First-principles data

formula, symmetry, system, theory, result
ordered Ge2.5Si0.5N4, No. 6, applied [010]–[001] shear of +3.6%, CHGNet 0.3.0 (machine-learned potential), E_strain 1.468 meV/atom; shearing stress (τ) 1.060 GPa
VGeSi, Fdd2, "+1.5% uniaxial strain along [100], other dimensions held", DFT (LDA), calculated energy gap 0.0 eV